formula & symmetry & case & theory & remark & surface energy [J/m²] \\
\hline
trigonal YbAl$_2$Si$_2$(11-20) surface & P-3m1 & 16.5 Å thick & HSE & doubtful: it includes the strain energy of another functional's geometry & 1.02 \\